First-principles data

At the GGA-PBE level, In<sub>6</sub>Al<sub>2</sub>N<sub>7</sub>Sb [Cm, no. 8] shows a mean distance d<sub>avg</sub> of the 4 nearest atoms from the Sb site of 2.721 Å. According to LDA, GeSi<sub>2</sub> [C2/m, no. 12] (+3% axial strain in the [100] direction) (remark: doubtful: the gap is so narrow that the bands may be inverted) has an electron band mass of 0.21 m_e.